DFT results

## orthorhombic silicon diselenide (space group Ibam), Si-site Mn (Mn_Si), 1 of 12 replaced
PBEsol results
calculated gap between the highest occupied and lowest unoccupied levels: 0.491 eV